First-principles data

C14H10Cl4FeO2S7 [P-1] by r²SCAN+rVV10 => magnetic moment 0.13 μB/atom
ordered Cd0.75Mg0.25S0.25Se0.75 [P3m1] by DFT-r2SCAN => single-crystal elastic constant C13 38.48 GPa, single-crystal elastic constant C33 85.60 GPa, single-crystal elastic constant C44 13.76 GPa, Poisson's ratio νH in the Hill approximation 0.364, longitudinal sound speed in the polycrystalline material 3.940 km s⁻¹, polycrystalline transverse sound velocity 1.823 km s⁻¹
ordered Ga0.5Al0.5P0.625As0.375 [Pmm2], at 2 GPa by PBE0 => energy at which optical absorption first reaches 10 per micrometre 3.999 eV, R at 589 nm 24.14 %, refractive index at 589 nm 2.932, k (589 nm) 0.000, refractive index at 193 nm 2.375, k (193 nm) 3.232
Cr3 Ga1 [Pm-3n] by PBEsol+DMFT => computed Eg 0.00 eV
Ti2Se [P63/mmc] by PET-MAD-S 1.6 (machine-learned potential) => single-crystal elastic constant C44 83.35 GPa, Poisson's ratio νH in the Hill approximation 0.245, longitudinal sound speed in the polycrystalline material 6.099 km s⁻¹, polycrystalline transverse sound velocity 3.542 km s⁻¹, elastic Debye temperature θD 451.3 K
As1 O8 Sc2 V1 [Amm2] by RS-DDH => energy at which optical absorption first reaches 10 per micrometre 6.118 eV, R at 589 nm 9.450 %, refractive index at 589 nm 1.888, k (589 nm) 0.000, refractive index at 193 nm 2.613, k (193 nm) 0.410
chalcopyrite ZnSnP2, +3% biaxial strain in the (110) plane by DFT-r2SCAN => ΔE vs. the undeformed cell 19.17 meV per atom, mean in-plane normal stress in the tension-positive convention 4.398 GPa
B1 O5 P1 Sr1 [P3221], on the lattice of BaBPO5 by DFT-HSE06 => computed direct gap Eg,dir 6.924 eV, median energy of optical excitations 14.77 eV